ZnSc$_{2}$O in R$\bar{3}$m
functional: HSE06
lowest optical phonon frequency at Γ (imaginary shown as negative): 138.7 cm-1

HfPd2NiGe2 in P-4m2
functional: SevenNet-l3i5 (machine-learned potential)
remark: without LO-TO splitting
ω$_{max}$(Γ): 201 cm-1

L12 TaCo3 in Pm-3m, +3% uniaxial strain along [111], other dimensions held
functional: vdW-DF2
density of electronic states g(E) within roughly 0.2 eV on either side of the Fermi level: 0.974 states/eV per atom
average band velocity magnitude at E$_{F}$: 2.526 10⁵ m/s

PbSiGe2 in Amm2
functional: PET-OMat-S (machine-learned potential)
lowest optical phonon frequency at Γ (imaginary shown as negative): 31.46 cm-1

HfZrTi$_{2}$Se$_{8}$, nanosheet
functional: MS2
calculated E$_{g}$: 0.19 eV

Fe5Co3NiPd in Cm, +1.5% uniaxial strain along [010], other dimensions held
functional: PBEsol
remark: doubtful
elastic strain energy: 2.607 meV per atom

Rh3ReAs4 in Pm, -2% biaxial strain in the (001) plane
functional: HSE06
density of electronic states g(E) within roughly 0.2 eV on either side of the Fermi level: 0.396 states/eV per atom
elastic strain energy: 11.40 meV per atom
avg. in-plane stress (+ = tension): -6.097 GPa

cubic SrVO3 in Pm-3m
functional: r²SCAN
magnetic moment: 0.20 μB per atom